{"formula": "Ir(PF3)2* → Ir(PF3)* + PF3* on Si-terminated IrSi(011) (lattice parameters b < a < c)", "xc": "rev-vdW-DF2", "dTS(Ir-P), breaking bond [Å]": 2.37, "ν_imag of the transition state (magnitude, slab frozen) [1/cm]": 57, "net Bader charge of the adsorbate at the transition state [e]": -0.65, "ZPE(TS) − ZPE(reactant state) [eV]": -0.03}